Computed values

monoclinic ZrO2 (space group P21/c), F on O's site next to Y on Zr's site, charge +1, spin 1/2, on the O site with 3 Zr at a mean 2.09 Å, about C1 symmetry, nucleus: Zr with 7 O at 2.06 to 2.27 Å, 4.3 Å from the atom with the most spin / HSE06 (remark: the isotropic part lacks core polarization) / Zr-91 spin-dipolar hyperfine constant A_dip (A∥ = A_iso + 2A_dip) -0.45 MHz
ordered Hf0.5Zr0.5O2 (space group #7), lanthanum atom occupying a hafnium lattice site next to an yttrium atom occupying a hafnium lattice site (La_Hf–Y_Hf), polar orthorhombic phase, Hf and Zr in alternate (001) planes, charge -1, spin 1/2, about C1 symmetry, nucleus: Zr with 7 O at 2.04 to 2.30 Å, 4.04 Å from the atom with the most spin / r2SCAN on HSE06 geometries (remark: this charge is never the stable one; the isotropic part lacks core polarization; in a test radical the isotropic part was over 25% off the all-electron value) / Zr-91 spin-dipolar hyperfine constant A_dip (A∥ = A_iso + 2A_dip) -5.60 MHz
ZrSiO4 (space group #141), fluorine atom occupying an oxygen lattice site next to the silicon vacancy (F_O–V_Si), charge 0, spin 1/2, about Cs symmetry, nucleus: Zr with 8 O at 2.14 to 2.20 Å, 2.16 Å from the atom with the most spin / r2SCAN on HSE06 geometries (remark: the isotropic part lacks core polarization; in a test radical the isotropic part was over 25% off the all-electron value) / Zr-91 spin-dipolar hyperfine constant A_dip (A∥ = A_iso + 2A_dip) -0.51 MHz